Calculated properties

[r2SCAN+rVV10] WCl₆ on unpassivated C54-TiSi₂(001), coverage 0.64 per nm², reacted: split into WCl3 (on Si and Ti) and 3 × Cl (on Ti), 3 W-Cl bonds opened (remark: not checked against measurements; the thin slab distorts; the surface is metastable, as it has a lower form; other products may be lower): reactive adsorption energy from the gas (negative if exothermic) = -8.89 eV
[vdW-DF2] adsorbed BCl₃ on bare Ni(111), coverage 1.20 per nm², reacted: split into BCl2 (on Ni) and Cl (on Ni), 1 B-Cl bond opened (remark: the same calculation in r2SCAN+rVV10 missed its lab check; other products may be lower): reactive adsorption energy from the gas (negative if exothermic) = -0.92 eV
[r2SCAN+rVV10] HfF₄ adsorbed on Cl-terminated Si(100)-(2×1) with one Cl per dimer atom, coverage 0.85 per nm², reacted: HfF4Cl (with Cl from the surface, on Si) (remark: not checked against measurements; other products may be lower): reactive adsorption energy from the gas (negative if exothermic) = -0.79 eV
[HSE06-D3//r2SCAN+rVV10] ZnMe2 adsorbed on bare α-Al2O3(0001), coverage 0.73 per nm², reacted: split into ZnCH3 (on O) and CH3 (on Al), 1 Zn-C bond opened (remark: not checked against measurements; other products may be lower): reactive adsorption energy from the gas (negative if exothermic) = -2.26 eV
[vdW-DF2] O₃ on the bare TiN(100) surface, coverage 0.86 per nm², reacted: split into 3 × O (on Ti), 2 O-O bonds opened (remark: the same calculation in r2SCAN+rVV10 missed its lab check; other products may be lower): reactive adsorption energy from the gas (negative if exothermic) = -11.19 eV
[r2SCAN+rVV10] CF₃COOH on p(2×1)-O/Mo(110), 0.5 ML O in threefold hollows, coverage 0.89 per nm², reacted: split into C2O2F3 (on Mo) and H (on Mo), 1 O-H bond opened (remark: not checked against measurements; other products may be lower): reactive adsorption energy from the gas (negative if exothermic) = -1.67 eV
[rev-vdW-DF2] SiH₂Cl₂ on p(2×1)-O/W(110), 0.5 ML O in threefold hollows, coverage 0.88 per nm², reacted: split into SiH2Cl (on W) and Cl (on W), 1 Si-Cl bond opened (remark: not checked against measurements; other products may be lower): reactive adsorption energy from the gas (negative if exothermic) = -1.49 eV
[HSE06-D3//r2SCAN+rVV10] SiF₄ on a fluorinated monoclinic HfO₂(001) slab with 7.6 F in bridging sites per nm², coverage 0.95 per nm², reacted: split into SiF3 (on Hf and O) and F (on Hf), 1 Si-F bond opened (remark: not checked against measurements; one of several forms of this termination; the surface is metastable, as it has a lower form; other products may be lower): reactive adsorption energy from the gas (negative if exothermic) = -1.44 eV
[r2SCAN+rVV10] Hf(NMe2)4 adsorbed on hydroxylated wurtzite ZnO(10-10), with 3.0 terminal OH, 3.0 bridging OH and 3.0 H2O per nm², coverage 0.75 per nm², reacted: HfC8H25N4 (with H from the surface, on O) (remark: not checked against measurements; other products may be lower): reactive adsorption energy from the gas (negative if exothermic) = -2.48 eV
[ωB97M-V//r2SCAN+rVV10] C₂H₄ adsorbate on dimerized Si₀.₅Ge₀.₅(100), 2×1 reconstruction, every dimer atom carrying exactly one Cl, coverage 0.82 per nm², reacted: 1 of its C on 1 Ge, 1 of its C on 1 Si, inserted into a surface bond, and in the surface 1 Ge-Si bond opened (remark: not checked against measurements; one random arrangement of the alloy; other products may be lower): reactive adsorption energy from the gas (negative if exothermic) = -0.88 eV
[RPBE-D3//r2SCAN+rVV10] HBr on clean anatase TiO₂(101), coverage 0.86 per nm², reacted: split into Br (on Ti) and H (on O), 1 Br-H bond opened (remark: not checked against measurements; other products may be lower): reactive adsorption energy from the gas (negative if exothermic) = -0.92 eV
[rev-vdW-DF2] adsorbed Cl₂ on bare Al(111), coverage 0.91 per nm², reacted: split into 2 × Cl (on Al), 1 Cl-Cl bond opened (remark: the same calculation in r2SCAN+rVV10 missed its lab check): reactive adsorption energy from the gas (negative if exothermic) = -4.43 eV
[r2SCAN+rVV10] HexSH adsorbed on hydroxylated monoclinic ZrO2(-111), with 4.5 bridging OH per nm², coverage 0.75 per nm², reacted: split into C6H13S (on Zr) and H (on O), 1 S-H bond opened (remark: not checked against measurements; other products may be lower): reactive adsorption energy from the gas (negative if exothermic) = -1.31 eV
[vdW-DF2] HfBr₄ on the bare RuO₂(110) surface, coverage 0.85 per nm², reacted: split into HfBr3 (on O and Ru) and Br (on Ru), 1 Br-Hf bond opened (remark: the same calculation in r2SCAN+rVV10 missed its lab check; other products may be lower): reactive adsorption energy from the gas (negative if exothermic) = -3.54 eV
[r2SCAN+rVV10] Hf(NMe2)4 adsorbed on bare θ-TaN(0001), ending in Ta, coverage 1.12 per nm², reacted: split into HfC8H22N4 (on Ta) and 2 × H (on Ta), 3 C-H bonds opened and 1 Hf-H bond formed (remark: this method missed its lab check; the surface is metastable, as it has a lower form; other products may be lower): reactive adsorption energy from the gas (negative if exothermic) = -9.26 eV
[vdW-DF2] adsorbed O₃ on clean CoSi₂(111) with a Si–Co–Si triple layer as the outermost layer, coverage 0.91 per nm², reacted: split into 2 × O (on Si) and O (on Co and Si), 2 O-O bonds opened (remark: not checked against measurements; other products may be lower): reactive adsorption energy from the gas (negative if exothermic) = -11.07 eV